First-principles data

Within PBEsol, V_{Sb}[0] (site 5 of 7) in AsGaIn₇Sb₇ (space group Cm) (48-atom cell) is found to have a mean outward shift of the defect site's first shell of neighbours of -0.602 Å and a largest shift of a host atom of 0.845 Å.
V_{In}[0] (site 2 of 2) in As₃Ga₂In₄P₃ (space group P4̄m2) (24-atom cell, from the pure elements) was studied in r2SCAN, where its formation energy equals 3.86 eV.